Simulation summary

* *Ir(CH<sub>2</sub>CHCH<sub>2</sub>)(CO)<sub>3</sub> + *O → *Ir(CH<sub>2</sub>CHCH)(CO)<sub>3</sub> + *OH on Ir(211): harmonic transition-state theory on rev-vdW-DF2 (remark: this method missed its lab check on barriers; the barrier may be far too high, as the path may not begin at the reactant's lowest pose; further bonds break past the saddle) log10 of the forward rate constant in s⁻¹ at 200 °C, per site at unit coverages -5.9, log10 of the forward rate constant in s⁻¹ at 300 °C, per site at unit coverages -2.6, log10 of the forward rate constant in s⁻¹ at 400 °C, per site at unit coverages -0.2, lg(k<sub>rev</sub>/s⁻¹) at 300 °C, site-normalised, unit coverages -9.0
* SiCl<sub>4</sub>(ads) → SiCl<sub>3</sub>(ads) + Cl(ads) on hexagonal MoSi<sub>2</sub>(10-11) (Si termination): harmonic transition-state theory on r²SCAN+rVV10//rev-vdW-DF2 (remark: the same calculation in rev-vdW-DF2 missed its lab check on barriers) log10 k<sub>fwd</sub> (s⁻¹) at 200 °C 2.7, log10 k<sub>fwd</sub> (s⁻¹) at 300 °C 4.3, log10 k<sub>fwd</sub> (s⁻¹) at 400 °C 5.5, lg(k<sub>rev</sub>/s⁻¹) at 300 °C, site-normalised, unit coverages -2.6, log10 of the reactive sticking coefficient at 300 °C -7.9
* reaction O2* → 2 O* on Ni/Si-terminated NiSi(010) (axes b < a < c): harmonic transition-state theory on optB88-vdW//rev-vdW-DF2 (remark: the same calculation in rev-vdW-DF2 missed its lab check on barriers; it probably has a faster way to split; no saddle was found on the path) log10 k<sub>fwd</sub> (s⁻¹) at 200 °C 13.0, log10 k<sub>fwd</sub> (s⁻¹) at 300 °C 13.1, log10 k<sub>fwd</sub> (s⁻¹) at 400 °C 13.1, lg(k<sub>rev</sub>/s⁻¹) at 300 °C, site-normalised, unit coverages -22.5, log10 of the reactive sticking coefficient at 300 °C 0.0
* the reaction cyclo[C(CH3)(O)CHCHCHCH]* → (MeCp)* + O* on Ru(0001): harmonic transition-state theory on rev-vdW-DF2 (remark: this method missed its lab check on barriers) log10 k<sub>fwd</sub> (s⁻¹) at 200 °C 11.5, log10 k<sub>fwd</sub> (s⁻¹) at 300 °C 11.7, log10 k<sub>fwd</sub> (s⁻¹) at 400 °C 11.9, lg(k<sub>rev</sub>/s⁻¹) at 300 °C, site-normalised, unit coverages -1.6
* the reaction cyclo[C(CH3)CHC(CH3)OSiO]* → SiOC(CH3)(CHC(CH3)(O))* on Rh(111): harmonic transition-state theory on r²SCAN+rVV10//rev-vdW-DF2 (remark: the same calculation in rev-vdW-DF2 missed its lab check on barriers; the slab's lower magnetic state isn't used) log10 k<sub>fwd</sub> (s⁻¹) at 200 °C 8.6, log10 k<sub>fwd</sub> (s⁻¹) at 300 °C 8.9, log10 k<sub>fwd</sub> (s⁻¹) at 400 °C 9.2, base-10 logarithm of the reverse reaction rate constant in s⁻¹ at 300 °C 9.7
* breakdown of SiF<sub>2</sub>CH<sub>3</sub> already adsorbed on tungsten (110) into CH<sub>3</sub>* and SiF<sub>2</sub>*: harmonic transition-state theory on rev-vdW-DF2 (remark: this method missed its lab check on barriers) log10 k<sub>fwd</sub> (s⁻¹) at 200 °C 6.3, log10 k<sub>fwd</sub> (s⁻¹) at 300 °C 7.3, log10 k<sub>fwd</sub> (s⁻¹) at 400 °C 8.0, lg(k<sub>rev</sub>/s⁻¹) at 300 °C, site-normalised, unit coverages 5.0
* MoF<sub>5</sub>_ads + BH<sub>2</sub>_ads → MoF<sub>4</sub>_ads + BH<sub>2</sub>F_ads over Mo(110): harmonic transition-state theory on rev-vdW-DF2 (remark: this method missed its lab check on barriers; the saddle is only one stage's, and another may be higher; DFT didn't follow the whole path) log10 of the forward rate constant in s⁻¹ at 200 °C, per site at unit coverages 4.1, log10 of the forward rate constant in s⁻¹ at 300 °C, per site at unit coverages 5.6, log10 of the forward rate constant in s⁻¹ at 400 °C, per site at unit coverages 6.7, lg(k<sub>rev</sub>/s⁻¹) at 300 °C, site-normalised, unit coverages 3.1
* reaction AlH(Cp)* → Al(Cp)* + H* on Al/Ir-terminated IrAl(110): harmonic transition-state theory on rev-vdW-DF2 (remark: this method missed its lab check on barriers; DFT didn't follow the whole path) log10 k<sub>fwd</sub> (s⁻¹) at 200 °C 6.4, log10 k<sub>fwd</sub> (s⁻¹) at 300 °C 7.6, log10 k<sub>fwd</sub> (s⁻¹) at 400 °C 8.4, lg(k<sub>rev</sub>/s⁻¹) at 300 °C, site-normalised, unit coverages 2.1
* splitting of Mo(PF<sub>3</sub>)<sub>5</sub>* into Mo(PF<sub>3</sub>)<sub>4</sub>* and PF<sub>3</sub>* on the Mo<sub>3</sub>Si(110) surface with silicon as the outermost layer: harmonic transition-state theory on optB88-vdW//rev-vdW-DF2 (remark: the same calculation in rev-vdW-DF2 missed its lab check on barriers; a ligand is bound by another atom than usual) log10 k<sub>fwd</sub> (s⁻¹) at 200 °C 12.2, log10 k<sub>fwd</sub> (s⁻¹) at 300 °C 12.2, log10 k<sub>fwd</sub> (s⁻¹) at 400 °C 12.2
* CH<sub>3</sub>NH* → CH<sub>2</sub>NH* + H* on Co(0001): harmonic transition-state theory on r²SCAN+rVV10//rev-vdW-DF2 (remark: the same calculation in rev-vdW-DF2 missed its lab check on barriers) log10 k<sub>fwd</sub> (s⁻¹) at 200 °C 7.9, log10 k<sub>fwd</sub> (s⁻¹) at 300 °C 8.8, log10 k<sub>fwd</sub> (s⁻¹) at 400 °C 9.4, lg(k<sub>rev</sub>/s⁻¹) at 300 °C, site-normalised, unit coverages 6.9
* the reaction CH2NH* → CHNH* + H* on N-terminated ε-TaN(10-11): harmonic transition-state theory on RPBE//rev-vdW-DF2 log10 k<sub>fwd</sub> (s⁻¹) at 200 °C 7.3, log10 k<sub>fwd</sub> (s⁻¹) at 300 °C 8.3, log10 k<sub>fwd</sub> (s⁻¹) at 400 °C 9.0, lg(k<sub>rev</sub>/s⁻¹) at 300 °C, site-normalised, unit coverages 2.9, log10 of the reactive sticking coefficient at 300 °C 0.0
* NH<sub>2</sub>(a) + O(a) → NH(a) + OH(a) on CsCl-type RuSi(110) (Ru/Si-terminated): harmonic transition-state theory on rev-vdW-DF2 (remark: this method missed its lab check on barriers; a lower minimum lies just before the saddle) log10 of the forward rate constant in s⁻¹ at 200 °C, per site at unit coverages 6.8, log10 of the forward rate constant in s⁻¹ at 300 °C, per site at unit coverages 7.9, log10 of the forward rate constant in s⁻¹ at 400 °C, per site at unit coverages 8.6